Calculated properties

We ran DFT-r2SCAN on the (010) facet of BiCuCl$_{4}$ [P2$_{1}$/c] (remark: perhaps lowered by a distortion) and found that its specific surface energy is 0.09 J m⁻².
When the (001) facet of beta-VO(PO$_{4}$) is calculated with DFT-r2SCAN, the specific surface energy is 0.66 J m⁻².
We ran r²SCAN+rVV10 on the (010) facet of B$_{2}$S$_{3}$ [Cm] and found that its specific surface energy is 0.77 J m⁻².
We ran DFT-r2SCAN on the (111) facet of Ag$_{2}$Ir$_{2}$O$_{7}$ [Fd$\bar{3}$m] and found that its specific surface energy is 1.25 J m⁻².
When the (011) surface of LiCaLaTeO6 [Pc] is calculated with DFT-r2SCAN (remark: perhaps lowered by a distortion), the specific surface energy is 0.90 J m⁻².
When the (100) surface of ScTi3Ru6Si2 [Immm] is calculated with DFT-r2SCAN, the specific surface energy is 2.48 J m⁻².
When the (111) facet of AgCu$_{2}$VTe$_{4}$ [P$\bar{4}$2m] is calculated with DFT-r2SCAN (remark: may be polar), the specific surface energy is 0.48 J m⁻².
We ran DFT-r2SCAN on the (021) facet of YSc$_{2}$Ge$_{6}$SbTe$_{12}$ [C2/m] and found that its specific surface energy is 0.27 J m⁻².